Relaxed structures from a DFT study of these cases:
- (1,3-cyclohexadiene)(p-cymene)ruthenium adsorbed on a full inhibitor layer of acetic acid (bound by AcOH → C2H3O2* + ½ H2; 5.6 per nm²) on bare TiN(100)
- the reaction [C2H3O2]* + Ru(cymene)(chd) → [C2H3O2]Ru(cymene)* + chd (Ru(cymene)(chd) = (1,3-cyclohexadiene)(p-cymene)ruthenium) at a full inhibitor layer of acetic acid (bound by AcOH → C2H3O2* + ½ H2; 5.6 per nm²) on bare TiN(100)
- the reaction Ru(cymene)(chd) → Ru(chd)* + cymene* (Ru(cymene)(chd) = (1,3-cyclohexadiene)(p-cymene)ruthenium) at a full inhibitor layer of acetic acid (bound by AcOH → C2H3O2* + ½ H2; 5.6 per nm²) on bare TiN(100)
- the reaction Ru(cymene)(chd) → Ru(cymene)* + chd* (Ru(cymene)(chd) = (1,3-cyclohexadiene)(p-cymene)ruthenium) at a full inhibitor layer of acetic acid (bound by AcOH → C2H3O2* + ½ H2; 5.6 per nm²) on bare TiN(100)
- (1,3-cyclohexadiene)(p-cymene)ruthenium adsorbed on a full inhibitor layer of acetic acid (bound by AcOH → C2H3O2* + ½ H2; 5.6 per nm²), less one molecule per cell, on bare TiN(100)
- the reaction [C2H3O2]* + Ru(cymene)(chd) → [C2H3O2]Ru(cymene)* + chd (Ru(cymene)(chd) = (1,3-cyclohexadiene)(p-cymene)ruthenium) at a full inhibitor layer of acetic acid (bound by AcOH → C2H3O2* + ½ H2; 5.6 per nm²), less one molecule per cell, on bare TiN(100)
- the reaction Ru(cymene)(chd) → Ru(chd)* + cymene* (Ru(cymene)(chd) = (1,3-cyclohexadiene)(p-cymene)ruthenium) at a full inhibitor layer of acetic acid (bound by AcOH → C2H3O2* + ½ H2; 5.6 per nm²), less one molecule per cell, on bare TiN(100)
- the reaction Ru(cymene)(chd) → Ru(cymene)* + chd* (Ru(cymene)(chd) = (1,3-cyclohexadiene)(p-cymene)ruthenium) at a full inhibitor layer of acetic acid (bound by AcOH → C2H3O2* + ½ H2; 5.6 per nm²), less one molecule per cell, on bare TiN(100)

They can include metastable forms and reference structures, such as a clean host or a free molecule. Learned potentials proposed many of the starting structures, and made any amorphous part.

A slab (C34H49N80O18RuTi80), relaxed in r2SCAN+rVV10 with the first 80 atoms held:
262
Lattice="13.3585 0 0 0 13.3585 0 0 0 30" pbc="T T F"
N 0 0 6
N 6.679 0 6
Ti 4.676 0.668 6
Ti 11.355 0.668 6
N 2.672 1.336 6
N 9.351 1.336 6
Ti 0.668 2.004 6
Ti 7.347 2.004 6
N 5.343 2.672 6
N 12.023 2.672 6
Ti 3.34 3.34 6
Ti 10.019 3.34 6
N 1.336 4.008 6
N 8.015 4.008 6
Ti 6.011 4.676 6
Ti 12.691 4.676 6
N 4.008 5.343 6
N 10.687 5.343 6
Ti 2.004 6.011 6
Ti 8.683 6.011 6
N 0 6.679 6
N 6.679 6.679 6
Ti 4.676 7.347 6
Ti 11.355 7.347 6
N 2.672 8.015 6
N 9.351 8.015 6
Ti 0.668 8.683 6
Ti 7.347 8.683 6
N 5.343 9.351 6
N 12.023 9.351 6
Ti 3.34 10.019 6
Ti 10.019 10.019 6
N 1.336 10.687 6
N 8.015 10.687 6
Ti 6.011 11.355 6
Ti 12.691 11.355 6
N 4.008 12.023 6
N 10.687 12.023 6
Ti 2.004 12.691 6
Ti 8.683 12.691 6
Ti 0 0 8.112
Ti 6.679 0 8.112
N 4.676 0.668 8.112
N 11.355 0.668 8.112
Ti 2.672 1.336 8.112
Ti 9.351 1.336 8.112
N 0.668 2.004 8.112
N 7.347 2.004 8.112
Ti 5.343 2.672 8.112
Ti 12.023 2.672 8.112
N 3.34 3.34 8.112
N 10.019 3.34 8.112
Ti 1.336 4.008 8.112
Ti 8.015 4.008 8.112
N 6.011 4.676 8.112
N 12.691 4.676 8.112
Ti 4.008 5.343 8.112
Ti 10.687 5.343 8.112
N 2.004 6.011 8.112
N 8.683 6.011 8.112
Ti 0 6.679 8.112
Ti 6.679 6.679 8.112
N 4.676 7.347 8.112
N 11.355 7.347 8.112
Ti 2.672 8.015 8.112
Ti 9.351 8.015 8.112
N 0.668 8.683 8.112
N 7.347 8.683 8.112
Ti 5.343 9.351 8.112
Ti 12.023 9.351 8.112
N 3.34 10.019 8.112
N 10.019 10.019 8.112
Ti 1.336 10.687 8.112
Ti 8.015 10.687 8.112
N 6.011 11.355 8.112
N 12.691 11.355 8.112
Ti 4.008 12.023 8.112
Ti 10.687 12.023 8.112
N 2.004 12.691 8.112
N 8.683 12.691 8.112
Ti 11.361 0.646 10.242
Ti 4.671 0.674 10.223
N 9.355 1.332 10.24
Ti 0.679 2 10.224
Ti 7.346 1.998 10.223
N 5.345 2.673 10.249
N 12.022 2.672 10.245
Ti 3.342 3.349 10.223
Ti 10.01 3.355 10.243
Ti 6.019 4.675 10.214
Ti 12.696 4.692 10.241
Ti 2.001 6.011 10.227
Ti 8.683 6.001 10.226
Ti 11.357 7.338 10.229
Ti 4.665 7.355 10.224
Ti 0.666 8.684 10.226
Ti 7.346 8.675 10.222
Ti 3.343 10.023 10.231
Ti 10.017 10.017 10.219
N 1.34 10.69 10.249
Ti 6.011 11.354 10.214
Ti 12.693 11.359 10.216
Ti 2.005 12.701 10.223
Ti 8.679 12.677 10.234
N 0.003 0.001 10.261
N 2.675 1.344 10.254
N 1.334 4.008 10.261
N 8.015 4.001 10.256
N 4.009 5.348 10.253
N 10.688 5.343 10.269
N 0.002 6.683 10.261
N 6.676 6.678 10.254
N 2.668 8.02 10.26
N 9.351 8.008 10.253
N 5.343 9.352 10.256
N 12.021 9.35 10.255
N 8.013 10.68 10.251
N 4.007 12.026 10.253
N 10.685 12.017 10.251
N 6.678 13.357 10.252
Ti 12.02 2.674 12.233
N 6.011 4.675 12.245
N 6.009 11.355 12.244
N 12.692 11.359 12.247
N 4.668 0.703 12.288
Ti 9.359 1.314 12.255
N 0.645 1.992 12.301
N 7.361 1.97 12.296
N 3.366 3.361 12.297
N 2.015 5.991 12.295
N 8.654 5.989 12.3
N 4.658 7.379 12.286
N 11.379 7.363 12.288
N 7.354 8.648 12.287
N 0.656 8.717 12.291
N 9.991 9.997 12.281
Ti 1.34 10.695 12.349
N 2.034 12.714 12.282
N 11.36 0.665 12.388
Ti 2.677 1.365 12.365
Ti 5.361 2.676 12.355
N 10.022 3.334 12.386
Ti 1.341 4.006 12.377
Ti 8.016 3.992 12.37
N 12.691 4.67 12.373
Ti 4.011 5.344 12.359
Ti 10.678 5.345 12.4
Ti 0.008 6.68 12.38
Ti 6.67 6.665 12.361
Ti 2.665 8.032 12.375
Ti 9.335 8.001 12.363
Ti 5.346 9.36 12.368
Ti 12.018 9.36 12.36
N 3.344 10.028 12.358
Ti 8.017 10.678 12.359
Ti 4.006 12.037 12.358
Ti 10.691 12.009 12.359
N 8.678 12.675 12.35
Ti 6.667 13.348 12.357
Ti 0.002 13.351 12.382
O 2.571 1.702 14.412
O 5.655 2.853 14.392
O 1.504 3.683 14.393
O 7.672 3.845 14.394
O 4.295 5.57 14.379
O 10.579 5.763 14.418
O 6.304 6.575 14.386
O 0.308 6.895 14.389
O 9.515 7.741 14.363
O 2.325 7.89 14.395
O 5.706 9.511 14.394
O 11.854 9.681 14.389
O 7.731 10.486 14.371
O 1.256 11.001 14.353
O 10.814 11.671 14.373
O 4.269 12.271 14.386
O 0.29 13.028 14.417
O 6.303 13.225 14.381
H 9.222 0.169 14.529
H 9.521 1.955 14.672
C 5.226 6.217 14.942
C 10.203 6.849 14.947
C 0.919 12.064 14.947
C 2.078 2.718 14.979
C 6.643 3.387 14.971
C 1.289 7.445 14.969
C 6.749 9.948 14.958
C 11.292 10.66 14.963
C 5.238 12.849 14.953
C 9.163 1.049 15.18
H 8.109 1.185 15.412
H 11.865 1.36 15.496
H 11.52 7.826 16.207
C 10.657 7.168 16.335
H 4.538 7.627 16.311
C 9.981 0.796 16.402
C 11.382 0.995 16.395
C 5.006 6.639 16.364
C 6.857 9.797 16.449
C 1.296 12.167 16.396
C 5.12 13.148 16.419
H 4.92 0.861 16.509
C 2.157 2.816 16.477
C 6.614 3.477 16.471
C 1.186 7.624 16.456
C 11.153 10.625 16.456
H 11.966 4.169 16.633
H 0.685 8.581 16.629
H 7.359 8.844 16.639
H 2.007 11.384 16.649
H 1.724 13.151 16.584
H 2.648 3.755 16.737
H 9.47 4.357 16.671
H 10.159 10.23 16.681
H 6.967 4.459 16.785
H 2.699 1.976 16.905
H 7.316 2.745 16.884
H 1.144 2.862 16.886
H 5.615 3.284 16.855
H 4.327 5.959 16.874
H 10.962 6.281 16.874
H 5.948 6.734 16.899
H 0.582 6.832 16.897
H 2.172 7.67 16.913
H 9.888 7.719 16.876
H 5.873 9.768 16.913
H 11.896 9.972 16.91
H 7.469 10.594 16.868
H 11.211 11.632 16.864
H 4.306 12.589 16.873
H 6.064 12.942 16.925
H 0.399 12.066 17.01
C 12.173 0.732 17.549
H 13.233 0.932 17.511
C 9.377 0.358 17.609
C 11.472 4.078 17.601
C 10.038 4.154 17.574
H 8.301 0.232 17.65
Ru 10.593 2.175 18.067
H 13.273 4.253 18.74
H 12.343 5.737 18.677
C 10.158 0.136 18.769
C 11.578 0.301 18.753
C 9.421 3.787 18.807
C 12.251 4.644 18.772
H 8.344 3.703 18.908
H 1.047 0.364 19.308
H 13.209 11.481 19.293
H 9.671 13.216 19.698
C 10.35 3.411 19.831
H 0.209 1.812 19.892
C 12.377 0 19.999
C 0.349 0.742 20.06
C 11.571 4.27 20.096
H 11.644 11.304 20.092
C 12.592 11.845 20.12
H 9.92 2.945 20.717
H 12.261 3.725 20.745
H 11.28 5.172 20.652
H 11.765 0.325 20.849
H 0.816 0.601 21.037
H 13.101 11.598 21.054

A slab (C18H27N80O18Ti80), relaxed in r2SCAN+rVV10 with the first 80 atoms held:
223
Lattice="13.3585 0 0 0 13.3585 0 0 0 25" pbc="T T F"
N 0 0 6
N 6.679 0 6
Ti 4.676 0.668 6
Ti 11.355 0.668 6
N 2.672 1.336 6
N 9.351 1.336 6
Ti 0.668 2.004 6
Ti 7.347 2.004 6
N 5.343 2.672 6
N 12.023 2.672 6
Ti 3.34 3.34 6
Ti 10.019 3.34 6
N 1.336 4.008 6
N 8.015 4.008 6
Ti 6.011 4.676 6
Ti 12.691 4.676 6
N 4.008 5.343 6
N 10.687 5.343 6
Ti 2.004 6.011 6
Ti 8.683 6.011 6
N 0 6.679 6
N 6.679 6.679 6
Ti 4.676 7.347 6
Ti 11.355 7.347 6
N 2.672 8.015 6
N 9.351 8.015 6
Ti 0.668 8.683 6
Ti 7.347 8.683 6
N 5.343 9.351 6
N 12.023 9.351 6
Ti 3.34 10.019 6
Ti 10.019 10.019 6
N 1.336 10.687 6
N 8.015 10.687 6
Ti 6.011 11.355 6
Ti 12.691 11.355 6
N 4.008 12.023 6
N 10.687 12.023 6
Ti 2.004 12.691 6
Ti 8.683 12.691 6
Ti 0 0 8.112
Ti 6.679 0 8.112
N 4.676 0.668 8.112
N 11.355 0.668 8.112
Ti 2.672 1.336 8.112
Ti 9.351 1.336 8.112
N 0.668 2.004 8.112
N 7.347 2.004 8.112
Ti 5.343 2.672 8.112
Ti 12.023 2.672 8.112
N 3.34 3.34 8.112
N 10.019 3.34 8.112
Ti 1.336 4.008 8.112
Ti 8.015 4.008 8.112
N 6.011 4.676 8.112
N 12.691 4.676 8.112
Ti 4.008 5.343 8.112
Ti 10.687 5.343 8.112
N 2.004 6.011 8.112
N 8.683 6.011 8.112
Ti 0 6.679 8.112
Ti 6.679 6.679 8.112
N 4.676 7.347 8.112
N 11.355 7.347 8.112
Ti 2.672 8.015 8.112
Ti 9.351 8.015 8.112
N 0.668 8.683 8.112
N 7.347 8.683 8.112
Ti 5.343 9.351 8.112
Ti 12.023 9.351 8.112
N 3.34 10.019 8.112
N 10.019 10.019 8.112
Ti 1.336 10.687 8.112
Ti 8.015 10.687 8.112
N 6.011 11.355 8.112
N 12.691 11.355 8.112
Ti 4.008 12.023 8.112
Ti 10.687 12.023 8.112
N 2.004 12.691 8.112
N 8.683 12.691 8.112
Ti 11.365 0.642 10.231
Ti 4.672 0.67 10.223
N 9.354 1.331 10.238
Ti 0.68 2.003 10.22
Ti 7.338 1.998 10.213
N 5.343 2.673 10.248
N 12.022 2.671 10.241
Ti 3.344 3.349 10.222
Ti 10.011 3.361 10.229
Ti 6.019 4.676 10.213
Ti 12.699 4.692 10.239
Ti 2.001 6.013 10.227
Ti 8.682 6.004 10.225
Ti 11.357 7.338 10.23
Ti 4.665 7.356 10.224
Ti 0.667 8.688 10.232
Ti 7.347 8.678 10.227
Ti 3.341 10.025 10.236
Ti 10.017 10.016 10.225
Ti 6.011 11.353 10.217
Ti 12.692 11.357 10.22
Ti 2.003 12.699 10.225
Ti 8.676 12.669 10.23
N 0.003 0.001 10.255
N 2.676 1.343 10.253
N 1.336 4.009 10.26
N 8.014 4.002 10.253
N 4.009 5.349 10.253
N 10.689 5.345 10.262
N 0.003 6.685 10.262
N 6.676 6.68 10.253
N 2.667 8.021 10.262
N 9.352 8.008 10.259
N 12.021 9.35 10.258
N 5.342 9.352 10.258
N 1.339 10.692 10.259
N 8.013 10.678 10.254
N 4.007 12.025 10.256
N 10.684 12.016 10.256
N 6.679 13.355 10.252
Ti 9.357 1.319 12.224
Ti 12.017 2.672 12.228
N 6.013 4.673 12.244
N 6.012 11.355 12.247
N 4.67 0.704 12.286
N 0.644 1.995 12.294
N 7.364 1.97 12.284
N 3.368 3.36 12.293
N 2.016 5.991 12.294
N 8.654 5.987 12.298
N 4.658 7.377 12.289
N 11.378 7.359 12.295
N 7.356 8.645 12.291
N 0.655 8.72 12.299
N 9.989 9.994 12.288
N 12.689 11.36 12.25
N 2.033 12.717 12.288
Ti 13.351 0.002 12.371
N 11.352 0.669 12.379
Ti 2.676 1.36 12.362
Ti 5.358 2.676 12.352
N 10.02 3.325 12.369
Ti 1.341 4.003 12.376
Ti 8.018 3.989 12.362
N 12.691 4.668 12.371
Ti 4.012 5.347 12.356
Ti 10.684 5.338 12.382
Ti 0.006 6.678 12.38
Ti 6.671 6.665 12.359
Ti 2.661 8.034 12.377
Ti 9.344 7.992 12.371
Ti 5.341 9.357 12.369
Ti 12.02 9.361 12.366
N 3.341 10.031 12.368
Ti 1.342 10.709 12.37
Ti 8.014 10.674 12.364
Ti 4.013 12.04 12.366
Ti 10.682 12.017 12.372
N 8.681 12.686 12.364
Ti 6.68 13.351 12.362
O 2.582 1.695 14.402
O 5.664 2.831 14.387
O 1.529 3.684 14.392
O 7.702 3.783 14.386
O 4.305 5.552 14.381
O 10.529 5.678 14.392
O 6.32 6.549 14.385
O 0.313 6.877 14.389
O 9.499 7.678 14.4
O 2.328 7.875 14.399
O 5.694 9.495 14.393
O 11.819 9.657 14.39
O 7.723 10.466 14.381
O 1.216 11.057 14.39
O 10.794 11.658 14.388
O 4.307 12.271 14.385
O 0.211 13.066 14.384
O 6.336 13.239 14.386
C 5.256 6.161 14.949
C 2.121 2.725 14.97
C 6.688 3.294 14.963
C 10.056 6.695 14.973
C 1.302 7.409 14.971
C 6.737 9.927 14.961
C 11.214 10.613 14.959
C 0.793 12.1 14.961
C 5.279 12.84 14.956
C 5.091 6.497 16.402
H 4.704 7.519 16.438
C 10.941 10.474 16.429
C 1.015 12.233 16.439
C 5.163 13.093 16.432
H 4.823 0.767 16.547
C 2.29 2.855 16.457
C 6.721 3.24 16.466
C 10.213 6.758 16.464
C 1.219 7.524 16.466
C 6.829 9.766 16.452
H 10.054 9.842 16.522
H 2.913 3.732 16.647
H 7.26 8.779 16.642
H 1.799 12.982 16.583
H 11.162 7.263 16.666
H 0.624 8.415 16.688
H 7.148 2.276 16.756
H 2.753 1.969 16.884
H 1.319 3.038 16.92
H 5.714 3.302 16.875
H 7.357 4.028 16.862
H 4.373 5.835 16.881
H 10.261 5.757 16.887
H 6.05 6.478 16.917
H 0.705 6.659 16.882
H 9.411 7.34 16.916
H 2.206 7.647 16.905
H 5.841 9.802 16.907
H 11.767 9.972 16.931
H 7.487 10.52 16.878
H 1.336 11.289 16.874
H 10.732 11.442 16.88
H 4.431 12.427 16.883
H 0.111 12.604 16.921
H 6.134 13 16.916

A slab (C28H41N80O18RuTi80), relaxed in r2SCAN+rVV10 with the first 80 atoms held:
248
Lattice="13.3585 0 0 0 13.3585 0 0 0 30" pbc="T T F"
N 0 0 6
N 6.679 0 6
Ti 4.676 0.668 6
Ti 11.355 0.668 6
N 2.672 1.336 6
N 9.351 1.336 6
Ti 0.668 2.004 6
Ti 7.347 2.004 6
N 5.343 2.672 6
N 12.023 2.672 6
Ti 3.34 3.34 6
Ti 10.019 3.34 6
N 1.336 4.008 6
N 8.015 4.008 6
Ti 6.011 4.676 6
Ti 12.691 4.676 6
N 4.008 5.343 6
N 10.687 5.343 6
Ti 2.004 6.011 6
Ti 8.683 6.011 6
N 0 6.679 6
N 6.679 6.679 6
Ti 4.676 7.347 6
Ti 11.355 7.347 6
N 2.672 8.015 6
N 9.351 8.015 6
Ti 0.668 8.683 6
Ti 7.347 8.683 6
N 5.343 9.351 6
N 12.023 9.351 6
Ti 3.34 10.019 6
Ti 10.019 10.019 6
N 1.336 10.687 6
N 8.015 10.687 6
Ti 6.011 11.355 6
Ti 12.691 11.355 6
N 4.008 12.023 6
N 10.687 12.023 6
Ti 2.004 12.691 6
Ti 8.683 12.691 6
Ti 0 0 8.112
Ti 6.679 0 8.112
N 4.676 0.668 8.112
N 11.355 0.668 8.112
Ti 2.672 1.336 8.112
Ti 9.351 1.336 8.112
N 0.668 2.004 8.112
N 7.347 2.004 8.112
Ti 5.343 2.672 8.112
Ti 12.023 2.672 8.112
N 3.34 3.34 8.112
N 10.019 3.34 8.112
Ti 1.336 4.008 8.112
Ti 8.015 4.008 8.112
N 6.011 4.676 8.112
N 12.691 4.676 8.112
Ti 4.008 5.343 8.112
Ti 10.687 5.343 8.112
N 2.004 6.011 8.112
N 8.683 6.011 8.112
Ti 0 6.679 8.112
Ti 6.679 6.679 8.112
N 4.676 7.347 8.112
N 11.355 7.347 8.112
Ti 2.672 8.015 8.112
Ti 9.351 8.015 8.112
N 0.668 8.683 8.112
N 7.347 8.683 8.112
Ti 5.343 9.351 8.112
Ti 12.023 9.351 8.112
N 3.34 10.019 8.112
N 10.019 10.019 8.112
Ti 1.336 10.687 8.112
Ti 8.015 10.687 8.112
N 6.011 11.355 8.112
N 12.691 11.355 8.112
Ti 4.008 12.023 8.112
Ti 10.687 12.023 8.112
N 2.004 12.691 8.112
N 8.683 12.691 8.112
N 0.008 0 10.246
Ti 4.684 0.674 10.213
N 2.675 1.345 10.242
Ti 0.663 2.014 10.229
Ti 7.352 2.003 10.233
N 5.346 2.675 10.243
Ti 3.34 3.348 10.211
Ti 6.013 4.681 10.204
N 4.003 5.352 10.245
Ti 1.993 6.009 10.222
Ti 8.682 6.003 10.232
Ti 11.354 7.332 10.229
Ti 4.664 7.36 10.214
N 2.666 8.018 10.25
Ti 0.663 8.678 10.216
Ti 7.347 8.68 10.222
N 12.019 9.345 10.245
Ti 3.347 10.02 10.221
Ti 10.013 10.013 10.219
N 1.34 10.686 10.234
N 8.015 10.685 10.249
Ti 6.016 11.359 10.211
Ti 12.689 11.354 10.207
N 4.011 12.026 10.241
Ti 2.013 12.701 10.203
Ti 8.68 12.687 10.243
N 6.683 0.002 10.257
Ti 11.366 0.657 10.264
N 9.361 1.332 10.284
N 12.019 2.665 10.295
Ti 10.02 3.344 10.267
N 1.332 4.008 10.263
N 8.015 4.004 10.265
Ti 12.687 4.676 10.252
N 10.684 5.338 10.267
N 6.675 6.684 10.251
N 13.355 6.675 10.26
N 9.35 8.008 10.258
N 5.345 9.356 10.252
N 10.684 12.02 10.261
N 5.985 4.697 12.214
N 12.7 11.347 12.23
N 6.009 11.357 12.237
N 4.669 0.704 12.276
Ti 9.343 1.319 12.324
Ti 2.684 1.365 12.345
N 0.665 1.989 12.298
N 7.356 1.984 12.345
Ti 5.347 2.674 12.342
N 3.364 3.363 12.27
Ti 4.006 5.352 12.341
N 2.01 5.995 12.287
N 8.644 6.002 12.306
N 4.65 7.392 12.259
N 11.375 7.357 12.292
N 0.654 8.709 12.282
N 7.353 8.655 12.288
Ti 12.023 9.354 12.33
N 3.345 10.026 12.343
N 9.998 10.003 12.299
Ti 1.343 10.668 12.312
Ti 3.997 12.038 12.338
N 2.046 12.705 12.262
Ti 0.07 13.327 12.321
N 11.374 0.651 12.418
Ti 12.03 2.665 12.365
N 10.006 3.337 12.405
Ti 1.344 4.001 12.382
Ti 7.978 4.012 12.369
N 12.694 4.665 12.391
Ti 10.67 5.343 12.383
Ti 0.006 6.679 12.375
Ti 6.663 6.691 12.353
Ti 2.659 8.032 12.355
Ti 9.341 7.998 12.369
Ti 5.342 9.376 12.359
Ti 8.018 10.68 12.354
Ti 10.677 11.98 12.351
N 8.679 12.678 12.377
Ti 6.666 13.35 12.368
O 1.27 10.948 14.337
O 0.337 12.979 14.344
O 2.615 1.674 14.36
O 5.483 2.976 14.369
O 1.658 3.708 14.396
O 7.394 4.147 14.375
O 4.242 5.684 14.354
O 10.549 5.701 14.406
O 6.222 6.733 14.38
O 0.296 6.91 14.392
O 9.531 7.707 14.403
O 2.297 7.932 14.379
O 5.703 9.572 14.396
O 11.837 9.643 14.403
O 7.755 10.49 14.371
O 10.969 11.708 14.391
O 4.22 12.234 14.367
O 6.252 13.18 14.374
Ru 11.57 0.577 14.615
H 11.627 3.489 14.76
C 2.288 2.755 14.935
H 9.1 3.128 14.892
C 6.341 3.73 14.923
C 5.104 6.443 14.891
C 0.99 12.032 14.902
C 5.202 12.781 14.946
C 10.148 6.758 14.972
C 1.256 7.512 14.955
C 6.757 9.982 14.958
C 11.309 10.62 14.979
H 8.363 0.647 15.334
C 11.784 2.571 15.333
H 7.143 1.833 15.647
C 10.546 1.932 15.8
C 9.213 2.574 15.819
C 8.129 1.514 15.956
H 4.358 8.056 15.976
C 4.748 7.062 16.209
C 12.853 2.649 16.349
H 3.826 2.783 16.347
H 2.523 11.825 16.31
C 1.509 12.219 16.291
C 2.744 2.897 16.353
C 6.074 4.133 16.35
C 10.479 6.934 16.425
C 1.114 7.765 16.431
C 10.971 10.488 16.433
C 5.096 12.98 16.432
C 10.772 0.742 16.54
H 13.349 3.595 16.541
H 5.018 4.347 16.479
H 11.278 7.676 16.473
C 6.869 9.847 16.451
H 10.107 9.82 16.482
H 4.364 0.414 16.607
H 6.667 5.002 16.619
H 0.235 8.397 16.576
H 7.442 8.935 16.647
H 1.493 13.269 16.562
H 3.972 6.489 16.711
H 9.956 0.087 16.81
C 12.136 0.428 16.755
H 2.461 3.859 16.774
H 8.554 4.41 16.814
H 5.627 7.175 16.84
H 1.993 8.262 16.832
H 2.33 2.088 16.949
H 10.832 6.007 16.864
H 0.931 6.822 16.949
H 5.893 9.753 16.919
H 7.422 10.69 16.862
H 10.702 11.443 16.872
H 4.721 12.074 16.909
H 6.053 13.269 16.857
H 8.057 1.174 16.994
H 6.34 3.31 17.015
C 9.245 3.588 16.976
H 9.621 7.323 16.974
H 11.788 10.02 16.983
H 0.909 11.641 16.997
C 13.02 1.56 17.113
H 10.245 4.013 17.067
H 12.378 12.807 17.156
H 9.004 3.101 17.926
C 0.393 1.508 18.417
H 1.13 0.699 18.472
H 0.9 2.45 18.628
H 13.039 1.324 19.23
